First-principles data

Compound & Symmetry & System & Method & Result \\
\hline
B3P2As & I-4m2 & -0.5% uniaxial strain along [100] & DFT-PBEsol & directionally averaged hole effective mass (harmonic mean) 0.259 m_0; E$_{strained}$ − E$_{unstrained}$ 0.360 meV per atom; applied uniaxial stress (σ > 0 for tension) -1.805 GPa \\
SnBiSbS$_4$ & - & nanosheet & DFT-r2SCAN & calculated VBM–CBM gap 0.9 eV \\